Calculated properties

rev-vdW-DF2 run on Ca4P2O (space group I4/mmm, #139), +0.75% biaxial strain in the (110) plane finished: effective mass of electrons = 0.27 m_e